{"compound": "Ni3Zn2Ge4", "space_group": "P-3m1, #164", "method": "r²SCAN", "formation enthalpy [eV per atom]": -0.14}
{"compound": "Sc4Pt7As6", "space_group": "Im-3m, #229", "method": "r²SCAN", "formation enthalpy [eV per atom]": -0.80}
{"compound": "CaFe15InSi15O48", "space_group": "P1, #1", "method": "r2SCAN+U", "formation enthalpy [eV per atom]": -2.47}
{"compound": "nickel monophosphide", "space_group": "Cmc2_1, #36", "method": "r²SCAN", "formation enthalpy [eV per atom]": -0.46}
{"compound": "Ba16Sr16Mg15SiP32", "space_group": "Cm, #8", "method": "LAK", "formation enthalpy [eV per atom]": -1.10}
{"compound": "Ag10Te", "space_group": "P-3", "method": "r2SCAN+rVV10", "formation enthalpy [eV per atom]": 0.01}
{"compound": "RaMo6O12", "space_group": "I4/m, #87", "method": "HSE", "formation enthalpy [eV per atom]": -2.04}
{"compound": "BaZrOs3PtAl3", "space_group": "Pmmn", "method": "r²SCAN", "formation enthalpy [eV per atom]": -0.59}
{"compound": "V5W4S", "space_group": "Cmcm, #63", "method": "GGA-PBEsol", "formation enthalpy [eV per atom]": -0.29}
{"compound": "VGeSi", "space_group": "P4/nmm, #129", "method": "r²SCAN", "formation enthalpy [eV per atom]": -0.22}
{"compound": "CsBa7Ir12O36(O2)", "space_group": "P1, #1", "method": "r²SCAN", "formation enthalpy [eV per atom]": -1.50}
{"compound": "Li4Cr2Si3O10", "space_group": "C2/c, #15", "method": "r2SCAN+U", "formation enthalpy [eV per atom]": -2.62}
{"compound": "Ba4Ni2Ir3In", "space_group": "P2/m, #10", "method": "r²SCAN", "formation enthalpy [eV per atom]": -0.17}
{"compound": "CsIr4Si4", "space_group": "Cmmm, #65", "method": "r²SCAN", "formation enthalpy [eV per atom]": -0.31}
{"compound": "Mg6Hf9N16", "space_group": "P2, #3", "method": "HSE", "formation enthalpy [eV per atom]": -1.55}
{"compound": "Mo5P6", "space_group": "P-6m2, #187", "method": "r²SCAN", "formation enthalpy [eV per atom]": -0.66}